{"formula": "platinum palladium silicide (Pt₃PdSi₄)", "sg": "Pm", "case": "Ni at the Pt position (NiPt) (site 3 of 3), under +1% of biaxial strain in the (010) plane (on the ordered crystal's own axes), 8.33% Ni", "xc": "GGA-PBE", "mean density of states in a window of roughly ±0.4 eV centred on E_F [states/eV per atom]": 0.274}
{"formula": "intermetallic TiPtCuAl₃", "sg": "Amm2", "case": "Zn at the Cu position (ZnCu), 25% Zn", "xc": "GGA-PBEsol", "mean density of states in a window of roughly ±0.4 eV centred on E_F [states/eV per atom]": 0.480}
{"formula": "bcc W", "xc": "WC", "mean density of states in a window of roughly ±0.4 eV centred on E_F [states/eV per atom]": 0.474}
{"formula": "molybdenum platinum silicide (MoPt₂Si₃)", "sg": "Pmc2₁", "xc": "WC", "mean density of states in a window of roughly ±0.4 eV centred on E_F [states/eV per atom]": 0.215}
{"formula": "iridium carbide (Ir₄C)", "sg": "Pm-3m", "xc": "r²SCAN", "mean density of states in a window of roughly ±0.4 eV centred on E_F [states/eV per atom]": 1.150}
{"formula": "aluminum gallium arsenide (AlGaAs₂)", "sg": "P4/mmm", "xc": "GGA-PBE", "mean density of states in a window of roughly ±0.4 eV centred on E_F [states/eV per atom]": 0.462, "mixing energy relative to AlAs and GaAs in the Fm-3m structure [meV/atom]": 5.080}
{"formula": "La₂NP", "sg": "R-3m", "xc": "DFT-LDA", "mean density of states in a window of roughly ±0.4 eV centred on E_F [states/eV per atom]": 0.183}
{"formula": "SbInSe₂Te", "sg": "Cm", "xc": "PBE+D3(BJ)", "remark": "doubtful", "mean density of states in a window of roughly ±0.4 eV centred on E_F [states/eV per atom]": 0.224}